First-principles data

When monoclinic In₅GaNAs₅ [No. 8] is calculated with DFT (PBEsol), the volume is 24.7 Å³/atom.